Relaxed structures from a DFT study of atomic Ti adsorbed on Al-terminated γ-TiAl(110) precovered with 15.3 Al per nm²

They can include metastable forms and reference structures, such as a clean host or a free molecule. Learned potentials proposed many of the starting structures, and made any amorphous part.

A slab (Al69Ti37), relaxed in rev-vdW-DF2 with the first 48 atoms held:
106
Lattice="12.1905 0 0 -4.0635 11.2331 0 0 0 25" pbc="T T F"
Al 0 1.404 6
Al 4.064 1.404 6
Al 8.127 1.404 6
Al 0 4.212 6
Al 4.064 4.212 6
Al 8.127 4.212 6
Al 0 7.021 6
Al 4.064 7.021 6
Al 8.127 7.021 6
Al 0 9.829 6
Al 4.064 9.829 6
Al 8.127 9.829 6
Ti 2.032 0 7.404
Ti 6.095 0 7.404
Ti 10.159 0 7.404
Ti 2.032 2.808 7.404
Ti 6.095 2.808 7.404
Ti 10.159 2.808 7.404
Ti -2.032 5.617 7.404
Ti 2.032 5.617 7.404
Ti 6.095 5.617 7.404
Ti -2.032 8.425 7.404
Ti 2.032 8.425 7.404
Ti 6.095 8.425 7.404
Al 0 1.404 8.808
Al 4.064 1.404 8.808
Al 8.127 1.404 8.808
Al 0 4.212 8.808
Al 4.064 4.212 8.808
Al 8.127 4.212 8.808
Al 0 7.021 8.808
Al 4.064 7.021 8.808
Al 8.127 7.021 8.808
Al 0 9.829 8.808
Al 4.064 9.829 8.808
Al 8.127 9.829 8.808
Ti 2.032 0 10.212
Ti 6.095 0 10.212
Ti 10.159 0 10.212
Ti 2.032 2.808 10.212
Ti 6.095 2.808 10.212
Ti 10.159 2.808 10.212
Ti -2.032 5.617 10.212
Ti 2.032 5.617 10.212
Ti 6.095 5.617 10.212
Ti -2.032 8.425 10.212
Ti 2.032 8.425 10.212
Ti 6.095 8.425 10.212
Al -0.003 1.418 11.603
Al 4.072 1.397 11.622
Al 8.119 1.389 11.625
Al -0.01 4.217 11.613
Al 4.073 4.211 11.613
Al 8.125 4.207 11.622
Al -0.015 7.022 11.621
Al 4.075 7.015 11.618
Al 8.131 7.018 11.627
Al -0.006 9.833 11.627
Al 4.069 9.822 11.623
Al 8.129 9.834 11.615
Ti 2.019 0.033 12.992
Ti 10.16 0.012 12.982
Ti 2.033 2.83 12.992
Ti 6.111 2.786 12.99
Ti 10.131 2.804 13.004
Ti 2.025 5.618 12.993
Ti 6.117 5.603 13.025
Ti 10.14 5.611 13.024
Ti -2.062 8.435 13.032
Ti 2.03 8.413 12.974
Ti 6.139 8.411 13.02
Ti 2.048 11.196 13.094
Al -0.011 1.443 14.351
Al 4.085 1.399 14.392
Al 8.103 1.387 14.446
Al -0.018 4.221 14.38
Al 4.084 4.189 14.374
Al -0.026 7.014 14.383
Al 4.093 6.988 14.371
Al -0.04 9.836 14.399
Al 4.133 9.799 14.381
Al 8.114 9.877 14.406
Al 8.114 4.201 14.466
Al 8.139 7.004 14.463
Al 2.055 8.384 15.631
Al 2.033 0.07 15.796
Al 10.144 0.14 15.802
Al 6.07 2.736 15.819
Al 2.02 2.813 15.815
Al 10.165 2.918 15.835
Al 2.037 5.537 15.805
Al 6.033 5.562 15.859
Al -1.979 5.663 15.879
Al -2.073 8.426 15.896
Al 6.146 8.362 15.856
Al 2.079 11.131 16.087
Al 8.087 10.054 17.24
Al -0.028 1.513 17.297
Al 4.043 1.487 17.304
Al 0.01 4.244 17.293
Al 4.055 4.208 17.292
Al 3.99 7.023 17.292
Al 0.106 7.056 17.312
Al 4.312 9.833 17.275
Al -0.166 9.921 17.324
Ti 2.082 8.802 18.185

A slab (Al69Ti37), relaxed in rev-vdW-DF2 with the first 48 atoms held:
106
Lattice="12.1905 0 0 -4.0635 11.2331 0 0 0 25" pbc="T T F"
Al 0 1.404 6
Al 4.064 1.404 6
Al 8.127 1.404 6
Al 0 4.212 6
Al 4.064 4.212 6
Al 8.127 4.212 6
Al 0 7.021 6
Al 4.064 7.021 6
Al 8.127 7.021 6
Al 0 9.829 6
Al 4.064 9.829 6
Al 8.127 9.829 6
Ti 2.032 0 7.404
Ti 6.095 0 7.404
Ti 10.159 0 7.404
Ti 2.032 2.808 7.404
Ti 6.095 2.808 7.404
Ti 10.159 2.808 7.404
Ti -2.032 5.617 7.404
Ti 2.032 5.617 7.404
Ti 6.095 5.617 7.404
Ti -2.032 8.425 7.404
Ti 2.032 8.425 7.404
Ti 6.095 8.425 7.404
Al 0 1.404 8.808
Al 4.064 1.404 8.808
Al 8.127 1.404 8.808
Al 0 4.212 8.808
Al 4.064 4.212 8.808
Al 8.127 4.212 8.808
Al 0 7.021 8.808
Al 4.064 7.021 8.808
Al 8.127 7.021 8.808
Al 0 9.829 8.808
Al 4.064 9.829 8.808
Al 8.127 9.829 8.808
Ti 2.032 0 10.212
Ti 6.095 0 10.212
Ti 10.159 0 10.212
Ti 2.032 2.808 10.212
Ti 6.095 2.808 10.212
Ti 10.159 2.808 10.212
Ti -2.032 5.617 10.212
Ti 2.032 5.617 10.212
Ti 6.095 5.617 10.212
Ti -2.032 8.425 10.212
Ti 2.032 8.425 10.212
Ti 6.095 8.425 10.212
Al -0.008 1.411 11.616
Al 4.076 1.401 11.62
Al 8.122 1.397 11.627
Al -0.01 4.217 11.616
Al 4.075 4.211 11.616
Al 8.127 4.215 11.623
Al -0.009 7.019 11.617
Al 4.068 7.008 11.611
Al 8.133 7.027 11.618
Al 0.001 9.832 11.624
Al 4.062 9.821 11.615
Al 8.127 9.843 11.622
Ti 2.037 0.037 13.033
Ti 10.127 0.014 13.02
Ti 2.038 2.817 12.97
Ti 6.117 2.808 13.012
Ti 10.129 2.816 13.017
Ti 2.03 5.602 13.033
Ti 6.121 5.614 13.028
Ti 10.141 5.624 13.022
Ti 2.028 8.386 12.972
Ti 6.119 8.412 12.976
Ti -2.05 8.451 13.011
Ti 2.052 11.213 13.042
Al -0.031 1.417 14.36
Al 4.101 1.395 14.375
Al -0.021 4.233 14.379
Al 4.086 4.209 14.381
Al -0.025 7.019 14.377
Al 4.081 6.995 14.365
Al 8.145 7.026 14.42
Al 0.002 9.824 14.418
Al 4.085 9.771 14.371
Al 8.102 9.874 14.395
Al 8.113 1.396 14.454
Al 8.128 4.218 14.486
Al 2.03 2.82 15.644
Al 6.059 2.78 15.835
Al 10.192 2.836 15.823
Al 6.14 8.342 15.815
Al 2.033 8.374 15.763
Al 2.032 0.021 15.895
Al 10.104 0.017 15.875
Al -1.997 5.634 15.859
Al 2.031 5.613 15.927
Al 6.067 5.566 15.855
Al -2.074 8.419 15.864
Al 2.075 11.214 15.913
Al 4.088 9.666 17.221
Al 4.116 1.343 17.308
Al -0.078 1.387 17.287
Al -0.035 4.236 17.294
Al 4.095 4.215 17.293
Al 4.109 6.999 17.279
Al -0.024 7.058 17.287
Al 0.018 9.772 17.31
Al 8.078 9.861 17.253
Ti 2.026 2.768 18.231

A slab (Al69Ti37, net moment 1.7 μB), relaxed in rev-vdW-DF2 with the first 48 atoms held:
106
Lattice="12.1905 0 0 -4.0635 11.2331 0 0 0 25" pbc="T T F"
Al 0 1.404 6
Al 4.064 1.404 6
Al 8.127 1.404 6
Al 0 4.212 6
Al 4.064 4.212 6
Al 8.127 4.212 6
Al 0 7.021 6
Al 4.064 7.021 6
Al 8.127 7.021 6
Al 0 9.829 6
Al 4.064 9.829 6
Al 8.127 9.829 6
Ti 2.032 0 7.404
Ti 6.095 0 7.404
Ti 10.159 0 7.404
Ti 2.032 2.808 7.404
Ti 6.095 2.808 7.404
Ti 10.159 2.808 7.404
Ti -2.032 5.617 7.404
Ti 2.032 5.617 7.404
Ti 6.095 5.617 7.404
Ti -2.032 8.425 7.404
Ti 2.032 8.425 7.404
Ti 6.095 8.425 7.404
Al 0 1.404 8.808
Al 4.064 1.404 8.808
Al 8.127 1.404 8.808
Al 0 4.212 8.808
Al 4.064 4.212 8.808
Al 8.127 4.212 8.808
Al 0 7.021 8.808
Al 4.064 7.021 8.808
Al 8.127 7.021 8.808
Al 0 9.829 8.808
Al 4.064 9.829 8.808
Al 8.127 9.829 8.808
Ti 2.032 0 10.212
Ti 6.095 0 10.212
Ti 10.159 0 10.212
Ti 2.032 2.808 10.212
Ti 6.095 2.808 10.212
Ti 10.159 2.808 10.212
Ti -2.032 5.617 10.212
Ti 2.032 5.617 10.212
Ti 6.095 5.617 10.212
Ti -2.032 8.425 10.212
Ti 2.032 8.425 10.212
Ti 6.095 8.425 10.212
Al -0.008 1.409 11.62
Al 4.073 1.403 11.626
Al 8.127 1.4 11.631
Al -0.002 4.211 11.616
Al 4.067 4.206 11.617
Al 8.127 4.213 11.62
Al 0.001 7.02 11.612
Al 4.059 7.011 11.607
Al 8.13 7.024 11.614
Al 0.007 9.837 11.623
Al 4.059 9.83 11.616
Al 8.124 9.843 11.615
Ti 2.026 0.011 13.012
Ti 6.122 0.005 13.039
Ti 10.137 0.007 13.045
Ti 2.035 2.806 12.986
Ti 6.118 2.814 13.03
Ti 10.135 2.821 13.016
Ti -2.032 5.62 12.983
Ti 2.033 5.607 13.014
Ti 6.098 5.613 13.001
Ti -2.025 8.446 12.983
Ti 2.026 8.408 12.989
Ti 6.092 8.42 12.953
Al -0.003 1.412 14.394
Al 4.06 1.39 14.404
Al 0.005 4.203 14.399
Al 4.053 4.189 14.41
Al -0.024 7 14.397
Al 4.068 6.981 14.376
Al 8.146 7.029 14.37
Al 0.016 9.822 14.425
Al 4.063 9.778 14.387
Al 8.107 9.847 14.41
Al 8.134 1.389 14.483
Al 8.139 4.217 14.467
Al 10.209 2.735 15.84
Al 2.027 2.759 15.837
Al 6.076 5.472 15.845
Al -1.999 5.559 15.839
Al 2.003 8.309 15.797
Al 6.12 8.299 15.753
Al -2.049 8.395 15.831
Al -2.044 11.215 15.845
Al 6.053 2.678 15.857
Al 2.025 5.531 15.853
Al 2.071 11.151 15.927
Al 6.061 11.198 15.917
Ti 8.108 6.998 17.114
Al 4.082 9.548 17.229
Al 4.055 1.338 17.317
Al 0.001 1.356 17.288
Al 4.045 4.117 17.309
Al 0.015 4.161 17.322
Al 4.089 6.874 17.322
Al -0.013 6.976 17.326
Al -0.022 9.774 17.319
Al 8.127 9.763 17.357
